CCl₃F₃Ge in C2/m by BEEF-vdW (remark: doubtful: it includes the strain energy of another functional's geometry) → enthalpy of formation -1.30 eV atom⁻¹